{"compound": "monoclinic HfO2", "system": "vacancy–Ti defect pair (V_O–Ti_Hf), global-minimum configuration found for each charge state", "method": "HSE06 hybrid DFT", "remark": "not checked against measurements", "relaxation volume (charge +2, Fermi level at the valence band top) [Å³]": -4.6, "relaxation volume (charge +2, Fermi level at the conduction band bottom) [Å³]": -4.5, "slope of the formation energy with tensile biaxial strain in the (001) plane (charge +2, Fermi level at the valence band top) [meV/%]": 121, "slope of the formation energy with tensile strain under uniaxial stress along [100] (charge +2, Fermi level at the valence band top) [meV/%]": 66}
{"compound": "3C-SiC", "space_group": "F-43m", "system": "Ag on Si's site, in its lowest form at each charge", "method": "HSE06 hybrid DFT", "remark": "not checked against measurements", "relaxation volume (charge +1, Fermi level at the valence band top) [Å³]": 8.0, "relaxation volume (charge +1, Fermi level at the conduction band bottom) [Å³]": 7.6, "slope of the formation energy with tensile biaxial strain in the (001) plane (charge +1, Fermi level at the valence band top) [meV/%]": -153, "slope of the formation energy with tensile strain under uniaxial stress along [110] (charge +1, Fermi level at the valence band top, minimum over orientations) [meV/%]": -105, "slope of the formation energy with tensile strain under uniaxial stress along [110] (charge +1, Fermi level at the valence band top, maximum over orientations) [meV/%]": -57}